{"compound": "Li2ZrTeO6", "space_group": "R3", "method": "derived from a switching path (energies and Berry phases in r2SCAN)", "ideal switching field over the depolarising field P/ε0 [%]": 2.34, "depth of the polar well as a share of the barrier [%]": 48}